OsRuSb₄ (P2/m, #10)
functional: OFR2
remark: doubtful: the gap is so narrow that the bands may be inverted
hole effective mass mh* harmonically averaged over directions: 0.389 m_e

HgIn₄P₄S (R3m, #160)
functional: DFT (PBEsol)
hole effective mass mh* harmonically averaged over directions: 0.111 m_e

Cu₂ZnSiO₄ (C2/m, #12)
functional: r2SCAN meta-GGA
remark: doubtful
hole effective mass mh* harmonically averaged over directions: 2.153 m_e

In₆AlN₇ (I4̄m2, #119)
functional: r2SCAN meta-GGA
remark: doubtful: the gap is so narrow that the bands may be inverted
hole effective mass mh* harmonically averaged over directions: 0.093 m_e

SbSeS (Cm, #8)
functional: MS1
hole effective mass mh* harmonically averaged over directions: 0.552 m_e

Ga₂SSeTe (Cm, #8)
functional: DFT (PBEsol)
hole effective mass mh* harmonically averaged over directions: 0.588 m_e
G_Hill: 18.52 GPa
E_VRH: 45.97 GPa
Hill-averaged Poisson ratio: 0.241
polycrystalline P-wave velocity: 3.331 km s⁻¹

SrCaMo₂O₈ (I4̄, #82)
functional: mTASK
remark: doubtful
hole effective mass mh* harmonically averaged over directions: 2.509 m_e

HfGeSi₂O₈ (Immm, #71)
functional: DFT-LDA
hole effective mass mh* harmonically averaged over directions: 1.492 m_e